Calculated properties

Crystal & Symmetry & Case & Theory & Calculated bandgap energy [eV] \\
\hline
CoFe₆(0001) surface & R3̄m & 17.0 Å thick layer & PBEsol+DMFT & 0.00 \\